[DFT (r2SCAN)] the asymmetric 33.6° grain boundary (-2 -13 5)/(-3 -3 2) (Σ33) in CsCl-type RhAl: largest void radius, taken to atomic centers with no atomic radius subtracted = 2.08 Å
[DFT (r2SCAN)] the Σ29 (423)[11-2] symmetric tilt grain boundary in bcc Nb: radius of the largest empty sphere, measured to the nearest atom center = 2.21 Å
[DFT (r2SCAN)] the Σ5 (110)/(7-10)[001] asymmetric tilt grain boundary in bcc Ta (remark: may depend on the cell's size): radius of the largest empty sphere, measured to the nearest atom center = 2.26 Å
[DFT (r2SCAN)] (112) twin plane in monoclinic HfO₂ (remark: a lower structure may exist): radius of the largest empty sphere, measured to the nearest atom center = 2.23 Å
[DFT (r2SCAN)] 48° asymmetric boundary in hcp ruthenium where an (1̄ 1 0 2) plane meets an (1̄ 1 0 0) plane: largest void radius, taken to atomic centers with no atomic radius subtracted = 2.07 Å
[DFT (r2SCAN)] the (032) twin boundary in C54 TiSi2, with a the shortest axis and c the longest: radius of the largest empty sphere, measured to the nearest atom center = 2.05 Å
[DFT (r2SCAN)] (112̄2) twin in WC-type TaN: radius of the largest empty sphere, measured to the nearest atom center = 2.39 Å
[DFT (r2SCAN)] Σ13 (320)/[001] symmetric tilt CSL boundary in an fcc Cu bicrystal: radius of the largest empty sphere, measured to the nearest atom center = 1.97 Å
[DFT (r2SCAN)] Σ97 (978)[11-2] symmetric tilt grain boundary in bcc Mo: radius of the largest empty sphere, measured to the nearest atom center = 2.18 Å
[DFT (r2SCAN)] Σ7 (111) twist grain boundary in fcc Al: radius of the largest empty sphere, measured to the nearest atom center = 2.00 Å
[DFT (r2SCAN)] asymmetric 48.9° grain boundary (1 -4 0)/(-10 -2 7) (Σ51) in L12 Al3Lu: largest void radius, taken to atomic centers with no atomic radius subtracted = 2.40 Å
[DFT (r2SCAN)] the Σ31 (651)[-111] symmetric tilt grain boundary in CsCl-type IrAl: radius of the largest empty sphere, measured to the nearest atom center = 2.15 Å